Calculated properties

DFT-PBE run on TaNb2S6 in P-31m finished: ΔE_f = -1.0 eV atom⁻¹
r²SCAN+rVV10 run on wurtz-kesterite Li2ZnGeSe4 finished: ΔE_f = -0.9 eV atom⁻¹
DFT-PBE run on C15 YbIr2 finished: ΔE_f = -0.6 eV atom⁻¹
r²SCAN+rVV10 run on HoLuS3 in R3c finished: ΔE_f = -2.4 eV atom⁻¹
DFT (r2SCAN) run on NaCr3V2S8 in Cm finished: ΔE_f = -1.1 eV atom⁻¹
DFT (r2SCAN) run on GeNb2O6 in Cc finished: ΔE_f = -2.5 eV atom⁻¹
DFT (r2SCAN) run on CsAu2As in Cmcm finished: ΔE_f = -0.4 eV atom⁻¹
DFT (r2SCAN) run on NaNbWO6 in R3 finished: ΔE_f = -2.5 eV atom⁻¹
DFT (r2SCAN) run on Hg3Au2S4 in I222 finished: ΔE_f = -0.2 eV atom⁻¹
r²SCAN+rVV10 run on CsPaSe3 in P63/mmc finished: ΔE_f = -1.6 eV atom⁻¹
DFT-PBE run on ZrPtSi in Pnma finished: ΔE_f = -1.2 eV atom⁻¹
r²SCAN+rVV10 run on Ba3AlSb3 in Cmce finished: ΔE_f = -1.1 eV atom⁻¹